formula	system	theory	remark	result
C vacancy near the interface of SiO$_{2}$ on the polar faces of 4H-SiC (model 3)	z = 0.7 Å on the 4H-SiC side of interface 2 (C-face (000$\bar{1}$) 4H-SiC against SiO$_{2}$), bonded to 4 Si atoms	HSE06	one site in one model	spin-only total magnetic moment of the supercell, charge state +1 1 μB; minimum silicon–silicon separation across the vacancy in the +1 charge state 2.75 Å; Hirshfeld spin population of the most spin-polarized atom, Si, charge state +1 0.28 μB
V_O with 2 N substituted for 2 adjacent O near the amorphous SiO$_{2}$/amorphous InGaZnO$_{4}$ interface (model 2)	0.5 Å from interface 2 on the amorphous InGaZnO$_{4}$ side	HSE06	one site in one model; involves a charge at which two N have bonded as N2 or its anion; the defect moves or rebonds away from this site	spin-only total magnetic moment of the supercell, charge state +5 1 μB; Hirshfeld spin population of the most spin-polarized atom, N, charge state +5 0.49 μB
O vacancy with added H and F near the interface of monoclinic HfO2(001) on amorphous SiO2	at a depth of 0.7 Å in monoclinic HfO$_{2}$ from interface 1	HSE06	one site in one model	spin-only total magnetic moment of the supercell, charge state 0 0.00 μB